First-principles data

At the r2SCAN+rVV10 level, the CsScTe4(110) surface (P4/nbm, no. 125) shows a γ_surf of 0.37 J/m^2.
At the DFT (r2SCAN) level, the CaGdPt2(102) surface (P4/mmm, no. 123) shows a γ_surf of 0.99 J/m^2.
At the DFT (r2SCAN) level, the Ta2Ru2SnTe(110) surface (I-42d, no. 122) shows a γ_surf of 1.96 J/m^2.
At the DFT (r2SCAN) level, the (0001) surface of CoNi3 (R-3m) shows a γ_surf of 1.94 J/m^2.
According to DFT (r2SCAN), the VZn3Ga3(20-25) surface (R-3m, no. 166) has a γ_surf of 1.21 J/m^2.
At the DFT (r2SCAN) level, the perovskite praseodymium gallate(112) surface shows a γ_surf of 1.29 J/m^2.
At the r2SCAN+rVV10 level, the In31NbSe32(01-12) surface (R3m, no. 160) (remark: may be polar) shows a γ_surf of 0.46 J/m^2.
At the DFT (r2SCAN) level, the ZnZrSn5O13(201) surface (C2/m, no. 12) shows a γ_surf of 1.44 J/m^2.